DFT results

[HSE06] C [No. 227], Mo at a substitutional site, charge -1, spin 1/2, about D2d symmetry, nucleus: C with 4 C at 1.52 to 1.55 Å, 3.93 Å from the atom with the most spin, mean of 4 alike: carbon-13 contact hyperfine coupling = 4.02 MHz, anisotropic ¹³C HFC A_aniso (A∥ = A_iso + 2A_aniso) = 0.69 MHz, local spin population from Voronoi analysis = 0.004 electrons, s contribution to the site's PAW-sphere spin magnetisation = 0.001 electrons, net p-electron spin within the atom's projector augmented-wave sphere = 0.002 electrons
[HSE06] 4H-SiC, Si-site As adjacent to Si-site Ti, 4H polytype, charge 0, spin 1/2, on the hexagonal site of Si and the quasi-cubic site of Si, about Cs symmetry, nucleus: C with 3 Si at 1.83 to 1.84 Å and 1 Ti at 2.07 Å, 2.07 Å from the atom with the most spin: carbon-13 contact hyperfine coupling = -9.70 MHz, anisotropic ¹³C HFC A_aniso (A∥ = A_iso + 2A_aniso) = 1.26 MHz, local spin population from Voronoi analysis = 0.020 electrons, s contribution to the site's PAW-sphere spin magnetisation = -0.001 electrons, net p-electron spin within the atom's projector augmented-wave sphere = -0.004 electrons